First-principles data

formula & symmetry & case & theory & remark & result \\
\hline
α-cristobalite SiO$_2$(101) surface with 4.9 single silanol groups per nm² & - & C atom (in C8H12Ir; bonded to 2 H and 2 C; one of 4 alike) of the adsorbed product of the step O-H* + Ir(EtCp)(cod) → O-Ir(cod)* + EtCpH (cod = 1,5-cyclooctadiene), surface coverage 0.61 nm⁻² & r2SCAN ΔSCF on r2SCAN+rVV10 geometries & not checked against measurements; the product may have lower forms & core-level C 1s binding-energy shift (relative to C bonded to 2 H and 2 C in gaseous Ir(EtCp)(cod), 1.50 and 1.52 Å from its heavy neighbours) -0.45 eV; initial-state part of the C 1s shift (relative to C bonded to 2 H and 2 C in gaseous Ir(EtCp)(cod), 1.50 and 1.52 Å from its heavy neighbours) 0.11 eV; final-state (screening) part of the C 1s shift (relative to C bonded to 2 H and 2 C in gaseous Ir(EtCp)(cod), 1.50 and 1.52 Å from its heavy neighbours) -0.56 eV \\
clean AlN(11-20) & - & reaction Sc (adatom) + Al (top layer) → Sc (top layer) + Al (adatom) (incorporation of an adatom), 1.07 nm² cell & r2SCAN+rVV10 & not checked against measurements; includes a rearrangement of the surface & E$_{incorp}$ (negative if energetically favourable) -1.31 eV \\
metallic rhodium & Fm-3m & freestanding 1.14-nm-thick (100)-oriented thin film, 6 atomic layers thick, top surface covered by an ordered oxygen overlayer at 6.9 atoms nm⁻², T = 300 K, current ∥ [001] & DFT (r2SCAN) & not checked against measurements & G$_{ball}$/W (ΔE$_F$ = -0.2 eV) 21.5 G₀/nm; G$_{ball}$/W (ΔE$_F$ = -0.1 eV) 21.8 G₀/nm; G$_{ball}$/W (ΔE$_F$ = +0.1 eV) 20.9 G₀/nm; G$_{ball}$/W (ΔE$_F$ = +0.2 eV) 21.8 G₀/nm \\
wurtzite-phase Zn$_{0.67}$Mg$_{0.33}$O with an uncompensated oxygen vacancy concentration of 6.25% of O sites & - & stress-free, one quasi-random Zn32Mg16O45 cell & DFT (r2SCAN) & not checked against measurements & piezoelectrically stiffened longitudinal sound velocity along the c axis 6.39 km s⁻¹ \\